Computed values

According to DFT-PBEsol, GeSi$_2$ in I4$_1$/amd has a theoretical band gap of 0.35 eV. At the DFT-PBEsol level, TaWMo$_4$ in Cmme ((2,2) superlattice) shows a theoretical band gap of 0.00 eV.